Simulation summary

Crystal & Symmetry & Case & Theory & Remark & Result \\
\hline
Ag$_{2}$PdY$_{3}$ & No. 164 & (11$\bar{2}$0) slab, 10.0 Å thick film & rMS-RPBEl & - & density of states within about 0.2 eV of the Fermi energy 0.820 states/eV per atom \\
Al$_{5}$Cu$_{2}$ & No. 166 & - & DFT (PBEsol) & - & density of states within about 0.4 eV of the Fermi energy 0.350 states/eV per atom \\
Mo$_{4}$Ta$_{5}$ & No. 139 & - & r2SCAN-L & doubtful: it includes the strain energy of another functional's geometry & ΔH$_{f}$ -0.16 eV/atom \\
Ir$_{4}$LaSrGe$_{4}$ & No. 123 & neutral antisite Ir on the Ge sublattice (site 1 of 2), supercell of 30 atoms & HSE06 hybrid DFT & - & density of states within about 0.4 eV of the Fermi energy 0.290 states/eV per atom \\
ScZnGaAl & Pmmm & Ti substituting for Sc, 1 in 8 & BEEF-vdW & - & density of states within about 0.4 eV of the Fermi energy 0.325 states/eV per atom \\
PdCo & - & (0001) surface slab, thickness ≈ 8 Å, indexed as {111} in the underlying cubic cell, Ru substituted for the outermost Pd & HSE06 hybrid DFT & - & net magnetic moment μ 1.76 μ_B/atom \\
In$_{3}$PdCa$_{3}$Ge$_{2}$ & No. 189 & - & PET-OMat-S (machine-learned potential) & - & Voigt–Reuss–Hill shear modulus 31.43 GPa; Hill-averaged Young's modulus 78.63 GPa; elastic constant C$_{11}$ 89.34 GPa; elastic constant C$_{12}$ 27.09 GPa; elastic constant C$_{13}$ 40.24 GPa; elastic constant C$_{33}$ 80.09 GPa \\
Tl$_{4}$HgS$_{2}$ & No. 2 & (100) slab, 15.5 Å thick film & MS-PBEl & - & ionisation energy 4.32 eV \\
YSc3Cu4 & P4/mmm & Hf substituting for Sc (site 1 of 3), 1 in 12 & DFT (PBEsol) & - & density of states within about 0.4 eV of the Fermi energy 0.842 states/eV per atom \\
AlPtLaSi$_{2}$ & No. 107 & (100) slab, 6.5 Å thick film & rev-vdW-DF2 & - & workfunction 4.07 eV \\
SnHgS2 & P-3m1 & (11-20) surface, 7.3 Å film & r2SCAN meta-GGA & - & surface energy per unit area 0.30 J/m2 \\
Ga$_{2}$Ir$_{2}$Fe$_{2}$TiHf & No. 115 & neutral antisite Hf on the Fe sublattice, supercell of 32 atoms & DFT (PBEsol) & - & mean outward NN displacement Δr around the defect 0.051 Å; largest host-atom relaxation distance 0.133 Å \\